Fe₂CoPt₇Ni₄ [P4mm] / r²SCAN / density of states within about 0.4 eV of the Fermi energy: 0.893 states/eV per atom / spin polarization P close to the Fermi level: -59.26 % / Hill shear modulus: 98.82 GPa / polycrystalline Young's modulus (Hill): 259.2 GPa / single-crystal elastic constant C11: 394.9 GPa / single-crystal elastic constant C12: 123.7 GPa
SrAu₄Sb [F-43m], neutral point defect Oᵢ, 24-site supercell / GGA-PBEsol / density of states within about 0.4 eV of the Fermi energy: 0.301 states/eV per atom